Computed values

crystal	symmetry	system	theory	remark	result
hexagonal scandium copper silicide (ScCuSi)	P6̄2m, No. 189	(101̄0) slab, 16.4 Å thick film	DFT-r2SCAN	-	density of states within about 0.2 eV of the Fermi level 0.250 states/eV per atom
silver subfluoride (Ag₂F)	-	-	r²SCAN+D3(BJ)	-	density of states within about 0.2 eV of the Fermi level 0.110 states/eV per atom
tetragonal zirconium aluminum carbide (ZrAlC₂)	P4/mmm, No. 123	-	DFT (LDA)	-	density of states within about 0.2 eV of the Fermi level 0.568 states/eV per atom; mean Fermi velocity 4.645 10⁵ m/s
W2MoN3	P-6m2	(11-20) surface, 8.5 Å film	DFT-PBEsol	-	density of states within about 0.2 eV of the Fermi level 0.530 states/eV per atom
monoclinic hafnium vanadium sulfide (HfVS₄)	P2/m, No. 10	-	DFT-PBE	-	density of states within about 0.2 eV of the Fermi level 0.442 states/eV per atom; spin polarisation near the Fermi level 89.29 %; largest spin moment on one atom 1.308 μB
tetragonal HfZr₂CN₂	I4mm, No. 107	-	DFT (LDA)	-	density of states within about 0.2 eV of the Fermi level 0.263 states/eV per atom
fluorite-type CoSi2	Fm-3m	-	DFT-PBEsol	-	density of states within about 0.2 eV of the Fermi level 0.338 states/eV per atom; mean Fermi velocity 7.527 10⁵ m/s
Mn3Ir	P63/mmc	(0001) surface, 8.0 Å film	DFT-PBEsol	doubtful	density of states within about 0.2 eV of the Fermi level 1.169 states/eV per atom
rhombohedral aluminum antimonide (AlSb)	R3̄m, No. 166	2D sheet, number of layers: 1	DFT (LDA)	-	density of states within about 0.2 eV of the Fermi level 0.473 states/eV per atom
(112̄0) hexagonal CrMo₃C₂N₂ surface	P6̄m2, No. 187	7.1 Å thick film	DFT (LDA)	doubtful	density of states within about 0.2 eV of the Fermi level 0.583 states/eV per atom
rhombohedral titanium nickel silicide (TiNiSi₄)	R3̄m, No. 166	(112̄0) slab, 3.6 Å thick film	DFT-PBE	-	density of states within about 0.2 eV of the Fermi level 0.483 states/eV per atom
Ru2Al3	-	(001) film, about 7 Å thick, with Co for the outermost Al	PW91	-	density of states within about 0.2 eV of the Fermi level 1.594 states/eV per atom; spin polarisation near the Fermi level -32.16 %; largest spin moment on one atom 1.994 μB